Simulation summary

We ran PBEsol on a (11-20) slab of GeSi (No. 166) (H-capped slab of thickness 3.9 Å) and found that its distance between the film's outermost nuclei other than H is 1.962 Å and its shortest distance between two atoms other than H is 2.344 Å.
We ran PBE on a (1 1 1) slab of Ge (H-capped slab of thickness 16.6 Å) and found that its distance between the film's outermost nuclei other than H is 14.02 Å and its shortest distance between two atoms other than H is 2.482 Å.
When a (10-10) slab of R8 Si (No. 148) (H-capped slab of thickness 3.4 Å) is calculated with PBE, the distance between the film's outermost nuclei other than H is 4.413 Å and the shortest distance between two atoms other than H is 2.317 Å.
When a (1 1 0) slab of 3C-CSi (No. 216) (H-capped slab of thickness 12.4 Å) is calculated with PBE, the distance between the film's outermost nuclei other than H is 10.81 Å and the shortest distance between two atoms other than H is 1.875 Å.